Computed values

Calculations on a vacant oxygen site near the boundary between amorphous SiO2 and the (-201) face of β-phase Ga2O3 (layer: amorphous SiO2, distance from interface 2: 1.3 Å, bonded atoms: 2 Si) with HISS (remark: one site in one model; the same calculation in HSE06 missed its lab check) yield an ε(+2/0) − E_VBM(β-Ga2O3) of 4.08 eV.